{"formula": "P42/nmc tetragonal Hf₀.₅Zr₀.₅O₂, B on 6.25% of cation sites, compensating O vacancies on 1.56% of O sites", "case": "σ = 0, single SQS configuration, Hf₁₅Zr₁₅B₂O₆₃", "xc": "PBEsol", "remark": "not checked against measurements; the tetragonal cell is distorted, and is tetragonal only on average", "mean optical dielectric constant": 5.18}
{"formula": "tetragonal (P42/nmc) Hf0.5Zr0.5O2 with Ce on 6.25% of the cation sites", "case": "clamped to the polar phase's (111) plane at -1% biaxial strain, in its own lowest orientation, one quasi-random Hf15Zr15Ce2O64 cell", "xc": "r2SCAN+rVV10", "remark": "not checked against measurements", "mean optical dielectric constant": 5.07}
{"formula": "tetragonal (P42/nmc) ZrO₂ doped with 18.8 at.% Si (cation basis)", "case": "σ = 0, single SQS configuration, Zr₂₆Si₆O₆₄", "xc": "r2SCAN+rVV10", "remark": "not checked against measurements; the tetragonal cell is distorted, and is tetragonal only on average", "mean optical dielectric constant": 4.73}
{"formula": "m-phase ZrO₂ (P21/c) containing yttrium at 12.5% and tungsten at 6.25% of all cations", "case": "σ = 0, single SQS configuration, Zr₂₆Y₄W₂O₆₄", "xc": "r²SCAN", "remark": "not checked against measurements", "mean optical dielectric constant": 4.86}
{"formula": "La-doped m-ZrO₂ (P21/c, 6.25% cation substitution, charge-compensating vacancies at 1.56% of O sites, dopants sequentially filling neighboring cation planes normal to the polar-phase b axis)", "case": "Zr₃₀La₂O₆₃ cell at its equilibrium lattice parameters", "xc": "LDA", "remark": "not checked against measurements", "mean optical dielectric constant": 5.28}
{"formula": "(La,Ga):ZrO₂, tetragonal P42/nmc, 3.12% La plus 3.12% Ga cation-site substitution with compensating vacancies on 1.56% of O sites", "case": "σ = 0, single SQS configuration, Zr₃₀LaGaO₆₃", "xc": "LDA", "remark": "not checked against measurements", "mean optical dielectric constant": 5.52}
{"formula": "HfO₂ (polar orthorhombic Pca2₁) doped with Gd on 12.5% of the cation sublattice and charge-balanced by vacancies on 3.12% of O sites", "case": "σ = 0, single SQS configuration, Hf₂₈Gd₄O₆₂", "xc": "LDA", "remark": "not checked against measurements", "mean optical dielectric constant": 5.03}
{"formula": "layered Sr-doped Pca2₁ HfO₂, Sr on 6.25% of cation sites filling adjacent cation planes ⊥ b in turn, with compensating vacancies on 3.12% of O sites", "case": "Hf₃₀Sr₂O₆₂ cell at its equilibrium lattice parameters", "xc": "PBEsol", "remark": "not checked against measurements", "mean optical dielectric constant": 5.01}
{"formula": "ZrO₂ with the monoclinic P21/c structure, Ca acceptors on 3.12% of the cation sublattice, O-site vacancies (1.56%) providing charge compensation", "case": "σ = 0, single SQS configuration, Zr₃₁CaO₆₃", "xc": "LDA", "remark": "not checked against measurements", "mean optical dielectric constant": 5.21}
{"formula": "m-phase ZrO₂ (P21/c) containing zinc at 3.12% and molybdenum at 3.12% of all cations", "case": "σ = 0, single SQS configuration, Zr₃₀ZnMoO₆₄", "xc": "r²SCAN", "remark": "not checked against measurements", "mean optical dielectric constant": 4.96}
{"formula": "HfO₂ with the monoclinic P21/c structure, Cd acceptors on 6.25% of the cation sublattice, O-site vacancies (3.12%) providing charge compensation", "case": "σ = 0, single SQS configuration, Hf₃₀Cd₂O₆₂", "xc": "r²SCAN", "remark": "not checked against measurements", "mean optical dielectric constant": 4.49}
{"formula": "tetragonal (P42/nmc) Hf0.5Zr0.5O2 with Er on 6.25% of the cation sites and compensating vacancies on 1.56% of the O sites", "case": "clamped to the polar phase's (111) plane at 0% biaxial strain, in its own lowest orientation, one quasi-random Hf15Zr15Er2O63 cell", "xc": "LDA", "remark": "not checked against measurements", "mean optical dielectric constant": 5.33}
{"formula": "La,Cl-codoped polar orthorhombic ZrO₂ (Pca2₁) with La on 3.12% of cation sites and Cl on 1.56% of anion sites", "case": "σ = 0, single SQS configuration, Zr₃₁LaO₆₃Cl", "xc": "r2SCAN+rVV10", "remark": "not checked against measurements", "mean optical dielectric constant": 5.07}
{"formula": "ZrO₂ (polar orthorhombic Pca2₁) doped with Sm on 6.25% of the cation sublattice and charge-balanced by vacancies on 1.56% of O sites", "case": "σ = 0, single SQS configuration, Zr₃₀Sm₂O₆₃", "xc": "PBEsol", "remark": "not checked against measurements", "mean optical dielectric constant": 5.44}
{"formula": "P42/nmc tetragonal ZrO₂, Co on 9.38% of cation sites, compensating O vacancies on 4.69% of O sites", "case": "σ = 0, single SQS configuration, Zr₂₉Co₃O₆₁", "xc": "r²SCAN", "remark": "not checked against measurements; the tetragonal cell is distorted, and is tetragonal only on average", "mean optical dielectric constant": 5.03}
{"formula": "P42/nmc tetragonal ZrO₂, Ni on 9.38% of cation sites, compensating O vacancies on 4.69% of O sites", "case": "σ = 0, single SQS configuration, Zr₂₉Ni₃O₆₁", "xc": "r²SCAN", "remark": "not checked against measurements; the tetragonal cell is distorted, and is tetragonal only on average", "mean optical dielectric constant": 5.04}
{"formula": "P21/c-phase Hf₀.₅Zr₀.₅O₂ with 12.5% of cation sites Al, 6.25% of cation sites Ti and 3.12% of O sites vacant to compensate charge", "case": "σ = 0, single SQS configuration, Hf₁₃Zr₁₃Al₄Ti₂O₆₂", "xc": "r2SCAN+rVV10", "remark": "not checked against measurements", "mean optical dielectric constant": 4.61}
{"formula": "tetragonal (P42/nmc) Hf0.5Zr0.5O2 with Y on 12.5% of the cation sites and compensating vacancies on 3.12% of the O sites", "case": "clamped to the polar phase's (111) plane at +2% biaxial strain, in its own lowest orientation, one quasi-random Hf14Zr14Y4O62 cell", "xc": "LDA", "remark": "not checked against measurements; the tetragonal cell is distorted, and is tetragonal only on average", "mean optical dielectric constant": 5.17}
{"formula": "P42/nmc tetragonal HfO₂, Er on 6.25% of cation sites, compensating O vacancies on 1.56% of O sites", "case": "epitaxial constraint: polar phase (001), biaxial strain 0%, orientation of lowest energy for this phase, 1 SQS, Hf₃₀Er₂O₆₃", "xc": "LDA", "remark": "not checked against measurements; the tetragonal cell is distorted, and is tetragonal only on average", "mean optical dielectric constant": 5.10}
{"formula": "P42/nmc tetragonal Hf₀.₅Zr₀.₅O₂, Cr on 6.25% of cation sites, compensating O vacancies on 1.56% of O sites", "case": "σ = 0, single SQS configuration, Hf₁₅Zr₁₅Cr₂O₆₃", "xc": "r²SCAN", "remark": "not checked against measurements; the tetragonal cell is distorted, and is tetragonal only on average", "mean optical dielectric constant": 4.87}
{"formula": "m-phase ZrO₂ (P21/c) containing calcium at 3.12% and molybdenum at 3.12% of all cations", "case": "σ = 0, single SQS configuration, Zr₃₀CaMoO₆₄", "xc": "LDA", "remark": "not checked against measurements", "mean optical dielectric constant": 5.42}
{"formula": "P42/nmc tetragonal HfO₂, Sc on 6.25% of cation sites, compensating O vacancies on 1.56% of O sites", "case": "epitaxial constraint: polar phase (111), biaxial strain -2%, orientation of lowest energy for this phase, 1 SQS, Hf₃₀Sc₂O₆₃", "xc": "r2SCAN+rVV10", "remark": "not checked against measurements; the tetragonal cell is distorted, and is tetragonal only on average", "mean optical dielectric constant": 4.69}
{"formula": "tetragonal (P42/nmc) HfO₂ doped with Si on 6.25% of the cation sites, plus uncompensated vacancies on 1.56% of the O sites", "case": "σ = 0, single SQS configuration, Hf₃₀Si₂O₆₃", "xc": "r2SCAN+rVV10", "remark": "not checked against measurements; the tetragonal cell is distorted, and is tetragonal only on average", "mean optical dielectric constant": 4.80}
{"formula": "tetragonal (P42/nmc) HfO2 with N on 9.38% of the anion sites and compensating vacancies on 4.69% of the O sites", "case": "stress-free, Hf32O55N6 cell", "xc": "PBEsol", "remark": "not checked against measurements; the tetragonal cell is distorted, and is tetragonal only on average; the cell is held, and may deform if free; the atoms moved further after the cell was relaxed, which leaves some stress", "mean optical dielectric constant": 5.47}
{"formula": "Ta,N-codoped t-ZrO₂ (P42/nmc) with 6.25% Ta on the cation sublattice and 3.12% N on the anion sublattice", "case": "σ = 0, single SQS configuration, Zr₃₀Ta₂O₆₂N₂", "xc": "HSE06", "remark": "not checked against measurements", "mean optical dielectric constant": 4.84}
{"formula": "P42/nmc tetragonal Hf₀.₅Zr₀.₅O₂, Ga on 6.25% of cation sites, compensating O vacancies on 1.56% of O sites", "case": "epitaxial constraint: polar phase (111), biaxial strain -2%, orientation of lowest energy for this phase, 1 SQS, Hf₁₅Zr₁₅Ga₂O₆₃", "xc": "PBEsol", "remark": "not checked against measurements; the tetragonal cell is distorted, and is tetragonal only on average; the cell is held, and may deform if free", "mean optical dielectric constant": 5.19}
{"formula": "polar orthorhombic (Pca2_1) ZrO₂, La on 6.25% of cation sites, Ti on 3.12% of cation sites, compensating O vacancies on 1.56% of O sites", "case": "σ = 0, single SQS configuration, Zr₂₉La₂TiO₆₃", "xc": "r²SCAN", "remark": "not checked against measurements", "mean optical dielectric constant": 5.03}
{"formula": "HfO₂, tetragonal, S.G. P42/nmc", "case": "lattice-matched to the polar phase's (011) plane under -1% biaxial strain, in its own preferred orientation by energy", "xc": "PBEsol", "remark": "not checked against measurements; the tetragonal cell is distorted, and is tetragonal only on average", "mean optical dielectric constant": 5.12}
{"formula": "tetragonal (P42/nmc) ZrO2 with Be on 3.12% of the cation sites and compensating vacancies on 1.56% of the O sites", "case": "clamped to the polar phase's (001) plane at -2% biaxial strain, in its own lowest orientation, one quasi-random Zr31BeO63 cell", "xc": "LDA", "remark": "not checked against measurements", "mean optical dielectric constant": 5.50}
{"formula": "t-phase Hf₀.₅Zr₀.₅O₂ (space group P42/nmc) with 6.25 cation% Y and 6.25 cation% Ta", "case": "σ = 0, single SQS configuration, Hf₁₄Zr₁₄Y₂Ta₂O₆₄", "xc": "r²SCAN", "remark": "not checked against measurements", "mean optical dielectric constant": 4.88}
{"formula": "P42/nmc tetragonal HfO₂, Y on 6.25% of cation sites, compensating O vacancies on 1.56% of O sites", "case": "epitaxial constraint: polar phase (001), biaxial strain +2%, orientation of lowest energy for this phase, 1 SQS, Hf₃₀Y₂O₆₃", "xc": "LDA", "remark": "not checked against measurements; the tetragonal cell is distorted, and is tetragonal only on average", "mean optical dielectric constant": 4.96}
{"formula": "m-phase ZrO₂ (P21/c) containing barium at 6.25% and tungsten at 6.25% of all cations", "case": "σ = 0, single SQS configuration, Zr₂₈Ba₂W₂O₆₄", "xc": "HSE06", "remark": "not checked against measurements", "mean optical dielectric constant": 4.50}